[binary-encounter-Bethe (BEB) theory on Hartree-Fock orbitals with an ωB97M-V threshold] gaseous Mo(vtms)(CO)5, name: pentacarbonyl(vinyltrimethylsilane)molybdenum (remark: not checked against measurements): σ_ion (total, electron impact, 8 eV) = 0.0676 Å², σ_ion (total, electron impact, 10 eV) = 0.900 Å², σ_ion (total, electron impact, 12 eV) = 1.97 Å², σ_ion (total, electron impact, 15 eV) = 4.25 Å², σ_ion (total, electron impact, 20 eV) = 10.2 Å², σ_ion (total, electron impact, 30 eV) = 21.0 Å²
[r2SCAN+rVV10//rev-vdW-DF2] bond scission of adsorbed NHNH that gives NHN* and H* on iridium (100) (remark: the same calculation in rev-vdW-DF2 missed its lab check): forward activation barrier from the adsorbed reactant = 1.20 eV, transition-state energy relative to the gas-phase reactant = -2.42 eV
[PBEsol on rescaled r2SCAN geometries] TaSi2 (tantalum disilicide) in P6222, freestanding (10-11) thin film (t = 1.13 nm), 29 atomic layers, symmetric Si termination, as-cut d12 = 0.67 Å to the subsurface Si layer, T = 300 K, I ∥ [11-2-3] (remark: not checked against measurements): ballistic-limit G/W = 4.03 G₀/nm, area-normalized ballistic conductance = 0.278 ×10¹⁵ S/m², Sharvin conductance per unit area relative to the bulk value = 0.729, relative conductivity σ/σ_bulk (constant-τ approximation, same τ for both) = 0.331
[DD-PBE0 on HSE06 geometries] bixbyite In2O3 in Ia-3, vanadium (V, which isn't a vacancy) on In's site, charge 0, spin 1, on the In site with 6 O at a mean 2.19 Å, about C2 symmetry, nucleus: In with 6 O at 2.18 to 2.22 Å, 3.8 Å from the atom with the most spin, mean of 2 alike (remark: the isotropic part lacks core polarization): ¹¹⁵In isotropic hyperfine constant = 8.44 MHz, b(¹¹⁵In) (A∥ = a + 2b) = 0.47 MHz